K2HfF4BrCl (space group Cm)
functional: DFT (r2SCAN)
volume: 21.6 Å³ per atom

Au6In (space group P4/mmm)
functional: DFT (PBEsol)
remark: without LO-TO splitting
highest phonon wavenumber at q = 0 (without LO–TO splitting): 153 cm^-1

MnFe2Al3 (space group P4/mmm)
functional: DFT (PBEsol)
density: 5.782 g/cm^3
average nearest-neighbor distance ⟨dNN⟩: 2.463 Å
unit cell dimension a: 2.847 Å
c-axis length: 8.769 Å
avg. NN distance at the Fe site (8 neighbors): 2.451 Å

ordered YSb0.2P0.8 (space group Immm), strained +4.5% in shear between [010] and [001]
functional: DFT (PBEsol)
remark: without LO-TO splitting
highest phonon wavenumber at q = 0 (without LO–TO splitting): 301 cm^-1